Simulation summary

At the DFT-PBEsol level, La$_2$ScAlO$_6$ (#12) shows a direction-averaged hole mass m$_h$ (harmonic mean) of 1.453 m_e, a Hill-averaged shear modulus G$_H$ of 86.53 GPa, a polycrystalline Young's modulus (Hill) of 223.5 GPa, a Hill-averaged Poisson ratio of 0.292 and a polycrystalline longitudinal sound velocity of 6.874 km s⁻¹.
According to TASK, Zr$_3$PtS$_8$ (#164) has a direction-averaged hole mass m$_h$ (harmonic mean) of 1.837 m_e.
According to r2SCAN+D3(BJ), Sr$_2$CaZr$_3$O$_9$ (#6) (remark: doubtful) has a direction-averaged hole mass m$_h$ (harmonic mean) of 3.034 m_e.
According to DFT-PBEsol, InAl$_2$P$_3$ (#12) (remark: doubtful) has a direction-averaged hole mass m$_h$ (harmonic mean) of 0.330 m_e.
According to DFT (LDA), cadmium orthogermanate (#55) has a direction-averaged hole mass m$_h$ (harmonic mean) of 2.055 m_e.
According to mTASK, Mg2WO5 (Cmcm) has a direction-averaged hole mass m$_h$ (harmonic mean) of 1.796 m_e and a 50th-percentile optical transition energy of 7.514 eV.
According to DFT (LDA), Si2H4O2SSe (Pc) has a direction-averaged hole mass m$_h$ (harmonic mean) of 2.840 m_e.
At the DFT-r2SCAN level, BeCd$_3$Se$_2$Te$_2$ (#25) shows a direction-averaged hole mass m$_h$ (harmonic mean) of 0.255 m_e and a 50th-percentile optical transition energy of 5.109 eV.
At the r2SCAN+rVV10 level, PbBi$_2$Te$_2$Se$_2$ (#10) shows a direction-averaged hole mass m$_h$ (harmonic mean) of 0.212 m_e.
At the PBEsol+D3 level, selenium (#15) (external pressure of 2 GPa) (remark: doubtful: the gap is so narrow that the bands may be inverted) shows a direction-averaged hole mass m$_h$ (harmonic mean) of 0.173 m_e. In the lab, Se (trigonal, P3121) at ambient pressure shows a hole mass of 1.4 m_e (density-of-states).
At the vdW-DF2 level, BaBi$_2$O$_4$ (#166) shows a direction-averaged hole mass m$_h$ (harmonic mean) of 1.064 m_e, a Hill-averaged shear modulus G$_H$ of 16.82 GPa, a polycrystalline Young's modulus (Hill) of 46.15 GPa, a C11 of 97.15 GPa and a C12 of 76.53 GPa.
According to rVV10, C$_{34}$H$_{16}$ (#14) (-1.5% (001) biaxial strain) has a direction-averaged hole mass m$_h$ (harmonic mean) of 2.391 m_e, a ΔE vs. the undeformed cell of 0.243 meV atom⁻¹ and a mean in-plane normal stress in the tension-positive convention of -0.301 GPa.
According to SCAN+rVV10, calcium indate (#166) has a direction-averaged hole mass m$_h$ (harmonic mean) of 1.884 m_e.
At the HSE06+D3 level, C$_4$H$_3$P$_3$ (#7) (remark: doubtful) shows a direction-averaged hole mass m$_h$ (harmonic mean) of 2.827 m_e.
According to DFT-PBEsol, SnGaF5 (Immm) (remark: doubtful) has a direction-averaged hole mass m$_h$ (harmonic mean) of 1.504 m_e.
At the PBEsol+D3(BJ) level, nitrogen (#12) (external pressure of 0.5 GPa) (remark: doubtful) shows a direction-averaged hole mass m$_h$ (harmonic mean) of 4.108 m_e.